DFT results

DFT-PBEsol gives tetragonal AgSbAs2 [I-42d] a second-order elastic constant C44 of 22.41 GPa, a νH of 0.368, a polycrystalline longitudinal elastic wave velocity vl of 3.744 km s⁻¹, a S-wave velocity of the polycrystalline material of 1.711 km s⁻¹ and a Debye temperature from elastic constants of 191.8 K. DFT-PBEsol gives hexagonal YAlCO [P6_3mc] (remark: without LO-TO splitting) a highest-frequency Γ mode without LO–TO splitting of 773 cm-1.